When a tetragonal P4mm BaTiO3(001) slab between two Co-terminated CoAl(001) contacts held at the same potential (17 cation planes thick, ending in BaO, CsCl-type CoAl strained to fit the film, abrupt single-domain model, at the interface that the polarization points toward) is calculated with r²SCAN+rVV10 (remark: not checked against measurements), the areal density of contacts from the film's O to the electrode's Co is 6.4 per nm², the shortest length of contacts from the film's O to the electrode's Co is 2.07 Å, the mean length of contacts from the film's O to the electrode's Co is 2.07 Å, the areal density of contacts from the film's Ba to the electrode's Co is 31.8 per nm², the shortest length of contacts from the film's Ba to the electrode's Co is 2.38 Å and the mean length of contacts from the film's Ba to the electrode's Co is 3.30 Å.

When an isolated He⁰–Cs⁰ atom pair (lowest state found, classical two-body scattering using the repulsive portion of V(R), COM collision energy) is calculated with scalar-relativistic PBE0 (remark: not checked against measurements), the momentum-transfer cross section (at 100 eV) is 2.06 Å², the momentum-transfer cross section (at 300 eV) is 1.01 Å², the momentum-transfer cross section (at 1000 eV) is 0.392 Å² and the momentum-transfer cross section (at 3000 eV) is 0.146 Å².

When step B, running along a close-packed row and exposing a triangular microfacet, on the nitrogen-terminated (111) surface of cubic titanium mononitride (TiN) [Fm-3m, no. 225] (vicinal (331), terrace width = 6.0 Å, step height = 1 layer, unreconstructed, minimum-energy edge termination (PBEsol, midpoint μ), CN_min = 3 (N), N deficit vs bulk + terraces = 0.67 atoms/period) is calculated with r²SCAN+rVV10 on rescaled PBEsol geometries (remark: this method missed its lab check; the unreconstructed terrace may be unstable against steps), the step formation energy per period (chemical potentials midway between the pure elements' limits) is -47 meV, the step formation energy per length (chemical potentials midway between the pure elements' limits) is -15.6 meV/Å, the step formation energy per period (Ti-rich, at pure Ti's chemical potential) is -1411 meV and the step formation energy per period (N-rich, at pure N's chemical potential) is 1317 meV.

We ran harmonic transition-state theory on RPBE//rev-vdW-DF2 on *Rh(CH2CHCH2) → *Rh + *CH2CHCH2 on Rh(211) (remark: no saddle was found on the path) and found that its log10 of the forward rate constant in s⁻¹ (200 °C) is 13.0, its log10 of the forward rate constant in s⁻¹ (300 °C) is 13.1, its log10 of the forward rate constant in s⁻¹ (400 °C) is 13.1 and its log10 of the backward rate constant in s⁻¹ (300 °C, per site at unit coverages) is 11.1.

When a Br atom (bonded to B, and to Cu of the surface; one of 3 alike) of intact adsorbed BBr3 on bare Cu(111) slab (adsorbed at an areal density of 1.14/nm²) is calculated with RPBE ΔSCF on r²SCAN+rVV10 geometries (remark: its lab check passed, but had no case like this; at best metastable, as a reacted form is lower), the core-level Br 3d5/2 binding energy (from the Fermi level, calibrated to one measured line) is 69.41 eV.

When the H-transfer step from adsorbed CH4 to the Ru(10-11) surface, CH4* → CH3* + H* is calculated with RPBE//rev-vdW-DF2, the energy of the transition state relative to the gas-phase reactant is 0.89 eV.

When an In atom (bonded to 6 O; 3.87 Å from the defect) at an O vacancy holding two H (charge +2; as one H on metal and a hydroxyl; the missing O was bonded to 1 Ga and 3 Zn; nearest metals Ga at 1.7 Å, Zn at 2.1 Å, Zn at 2.2 Å, Zn at 2.7 Å and Ga at 3.0 Å) in amorphous multicomponent oxide with In, Ga and Zn cations in a mole ratio of 1:3:2 is calculated with LAK on r²SCAN geometries (remark: such values missed their lab check, which had only other elements; a learned potential made the glass; includes a lasting rearrangement of the glass), the quadrupole coupling C_Q of ¹¹⁵In is 264 MHz.

When an O atom (bonded to H and C; donating an H bond to N) of intact adsorbed acetic acid on bare AlN(10-10) (coverage 1.08 per nm²) is calculated with PBEsol ΔSCF on r²SCAN+rVV10 geometries (remark: not checked against measurements; at best metastable, as a reacted form is lower), the core-level O 1s binding-energy shift (relative to O bonded to H and C in gaseous AcOH) is -3.77 eV.

When P on Si's site next to a vacancy of N in β-Si3N4 [P63/m] (charge -3, spin 1/2, on the N site with 3 Si at a mean 1.74 Å, about Cs symmetry) is calculated with DD-PBE0 on HSE06 geometries (remark: its atoms moved far from the named sites), the net spin on all the N atoms is 0.32 electrons, the net spin on all the P atoms is 0.56 electrons and the net spin on all the Si atoms is 0.13 electrons.

We ran DD-RSH-CAM on interstitial Na in ScAl7N8 [Cm] (an ordered alloy) (remark: a lower state may be missing; the carriers may be the host's own; this method missed its lab check on levels) and found that its zero phonon line (hole capture at charge 0) is 5.57 eV, its relaxation energy (hole capture at charge 0) is 1.16 eV, its mean phonon energy (hole capture at charge 0) is 70 meV, its lower bound on the Huang Rhys factor (hole capture at charge 0) is 16.6, its classical barrier to nonradiative capture (hole capture at charge 0) is 4.17 eV and its emission peak if radiative (hole capture at charge 0) is 4.40 eV.

We ran LAK on r²SCAN geometries on an O atom (bonded to 1 In and 2 Ga at 1.84 to 2.16 Å) in amorphous multicomponent oxide with In, Ga and Zn cations in a mole ratio of 5:1:3 (melt-quench model no. 1, without defects) (remark: such values missed their lab check; a learned potential made the glass) and found that its quadrupole coupling C_Q of ¹⁷O is 5.00 MHz.

When Cu substituting for Ru at the metastable form of the coincidence interface of RuAl(110) with O-terminated α-quartz SiO2(0001) (1.26 nm² of interface per solute atom, surface cell ratio 10:6, relative rotation 0°, residual SiO2 strain 1.1% / -1%) is calculated with PBEsol (remark: not checked against measurements; an idealized interface, with no sites tried inside the SiO2; the partner has distorted; the clean interface may be only metastable; the interface was relaxed in a higher electronic state; the solute relaxes over 1 Å off that site), the segregation energy from a substitutional site in bulk RuAl (negative if bound) (most stable site) is -1.25 eV.

We ran HSE06-D3(BJ)//r²SCAN+rVV10 on the reaction CH3* + H* → CH2* + H2(g) (elimination from an adsorbed fragment; the group's H leaves with the other site's H, and its C atom bonds to that site) at an atom of a step's edge and a top atom bonded to it (C-CH3 and Si-H) on 4H-polytype SiC, (0001) surface with bilayer steps, remaining dangling bonds terminated by H (2.62 nm² surface cell) (remark: not checked against measurements) and found that its activation barrier is 3.55 eV and its reverse barrier (from the adsorbed products) is 1.17 eV.

When an O atom (bonded to 3 In and 1 Zn; 2.68 Å from the defect) at an O vacancy (charge 0; the missing O was bonded to 1 In and 2 Zn; nearest metals In at 1.2 Å, Zn at 2.3 Å, Zn at 2.4 Å, In at 3.0 Å and Zn at 3.1 Å) in amorphous multicomponent oxide with In, Ga and Zn cations in a mole ratio of 2:1:3 is calculated with r2SCAN (remark: not checked against measurements; a learned potential made the glass; includes a lasting rearrangement of the glass; with the core hole its sign may differ), the initial-state O 1s binding-energy shift (relative to its element's mean in the defect-free film) is -0.15 eV and the initial-state O 1s binding-energy shift (relative to the same atom without the defect) is -0.11 eV.

We ran PBEsol (partly with r²SCAN force constants) + T-matrix and Boltzmann transport on a substitutional nitrogen impurity at the oxygen site in monoclinic zirconium oxide [P21/c, no. 14] (orientation average for 1×10²⁰ defects per cm³ of charge -1 on 3-coordinated O sites, excluding phonon scattering by free carriers) (remark: the same calculation in r2SCAN missed its lab check on dopants that give free carriers; the defect's scattering is probably a little low; the host's anharmonic force constants fit less well than usual) and found that its lattice thermal conductivity at 300 K (free paths limited by boundaries to 20 nm) is 5.06 W/(m K), its lattice thermal conductivity at 300 K (free paths limited by boundaries to 100 nm) is 7.46 W/(m K) and its lattice thermal conductivity at 300 K (free paths limited by boundaries to 1000 nm) is 9.73 W/(m K).

We ran RPBE ΔSCF on r²SCAN+rVV10 geometries on a Cl atom (bonded to 3 Ir of the surface) of the adsorbed product of the step MoO2Cl2 → MoO2Cl* + Cl* on bare Ir(111) slab (adsorbed at an areal density of 0.98/nm²) (remark: its lab check passed, but had no case like this; the product may have lower forms) and found that its core-level Cl 2p3/2 binding energy (from the Fermi level, calibrated to one measured line) is 198.80 eV.

When the gas-phase dissociative ionization e⁻ + Re(NMe2) → Re + NMe2⁺ + 2 e⁻ is calculated with ωB97M-V//ωB97X-D3(BJ) (remark: not checked against measurements; a ground state's spin is unsure; the ion is taken intact, though it has a lower isomer), the thermochemical threshold energy at 0 K is 10.99 eV.

We ran r²SCAN-D4//ωB97X-D3(BJ) on the gas-phase dissociative ionization e⁻ + SnHF2 → SnF2 + H⁺ + 2 e⁻ (remark: not checked against measurements) and found that its thermochemical threshold energy at 0 K is 14.54 eV.

We ran r²SCAN on r²SCAN+rVV10 geometries on a C atom (in C3H7ClSi; bonded to 3 H and C) of the adsorbed product of the step O-Si(nPr)Cl2* + H → O-Si(nPr)Cl* + HCl (earlier: Si(nPr)Cl3 binds at O-H and loses Cl as HCl) on α-cristobalite SiO2(101) surface with 4.9 single silanol groups per nm² (adsorbed at an areal density of 0.61/nm²) (remark: the product may have lower forms) and found that its Bader charge of C (ground state) is 0.04 e, its Bader charge of C (with the core hole, counting its charge) is -1.09 e and its adsorbate's gain of Bader electrons with the core hole (which overstates the charge transfer) is 0.06.

When polar orthorhombic (Pca21) Hf0.5Zr0.5O2 with Ge on 6.25% of the cation sites ((001) film at -2% biaxial strain, one quasi-random Hf15Zr15Ge2O64 cell, uniform polarization reversal with the polar and spacer layers swapping roles) is calculated with PBEsol (remark: not checked against measurements), the switching barrier is 39.0 meV per formula unit, the energy of the reversed state relative to the start, with the dopants left in place is 0.3 meV per formula unit and the spontaneous polarization (half the charge switched along c) is 53.0 μC/cm².

When an O atom (of a hydroxyl; neighbours In at 2.14 Å (which has 4 O), In at 2.25 Å (6 O), In at 2.40 Å (6 O); H at 0.990 Å; 0.99 Å from the defect) at interstitial H (charge +1; as a hydroxyl; nearest metals In at 2.6 Å, In at 2.7 Å, In at 2.8 Å, Ga at 2.8 Å and In at 3.0 Å) in amorphous multicomponent oxide with In, Ga and Zn cations in a mole ratio of 3:1:1 is calculated with r2SCAN (remark: such values missed their lab check; a learned potential made the glass), the quadrupole coupling C_Q of ¹⁷O is -4.67 MHz and the field-gradient asymmetry η is 0.35.

We ran rev-vdW-DF2 on a parallel bilayer of CdI2-type PbCl2 on InSe midway between AbbA BcA and AbbA CaB stacking (registry given bottom first, anions in caps, strained to a shared lattice constant a) (remark: not checked against measurements; sensitive to the choice of valence shells) and found that its energy relative to AbbA BcA stacking is 14.73 meV per unit cell and its interlayer spacing between the facing atomic planes is 3.099 Å.

When O at an interstitial site of the asymmetric 104° (2 -3 5)/(-1 0 -1) grain boundary in NiSi with the MnP structure (position 1 in the MLIP stability order of 156 sites (most stable = 1), coverage of 0.79 solute atoms per nm²) is calculated with r2SCAN (remark: not checked against measurements; may depend on the cell's size), the segregation energy from its most stable site in bulk NiSi (negative if bound) is -2.85 eV.

We ran HISS on interstitial N in monoclinic HfO2 [P21/c] (net spin 0 μB at charge -1 and 1 μB at charge -2) (remark: a lower electronic state was found; one charge is never the lowest (negative U); the carrier changes its orbital on the way; one vibration describes it poorly; the host also self-traps holes; from an extrapolated curve; such barriers missed their lab check, and real ones can be far lower) and found that its Marcus capture barrier (hole capture at charge -2) is 0.12 eV.